Calculated properties

LaSm3 (space group P63/mmc, #194) by r2SCAN -> shear modulus of elasticity 18 GPa, Young's modulus (Y) 45 GPa